{"compound": "Ni4PdCuSn2", "space_group": "R-3m, rhombohedral", "method": "revPBE", "electronic DOS in a window of about ±0.2 eV centered on the Fermi energy [states/eV per atom]": 0.630}